Simulation summary

KCuTe (P63/mmc) by HSE03 => calculated width of the largest electronic gap close to E_F 1.492 eV, calculated E_LUMO − E_HOMO 1.492 eV
orthorhombic Hf2Ni4Si4Zr (Immm) by PET-OMat-S (machine-learned potential) => isotropic shear modulus μ (Hill approximation) 104.2 GPa, modulus of elasticity (Hill average) 259.6 GPa, Poisson's ratio (Hill) 0.246, polycrystalline longitudinal sound velocity 6.037 km s⁻¹, polycrystalline shear wave velocity 3.504 km s⁻¹, Debye characteristic temperature from elastic data 478.6 K
tetragonal Al2BiSb (I-42d), (110) surface plane, d_slab = 4.4 Å by HSE06 hybrid DFT => average nearest-neighbor distance 2.648 Å, slab thickness between the outermost nuclei 2.981 Å, separation of the closest pair of atoms 2.614 Å
ScCoSn4 (Fmmm), Zn substituting for Co, 1 in 4 by WC (remark: doubtful: it includes the strain energy of another functional's geometry) => energy of substitution 0.8 eV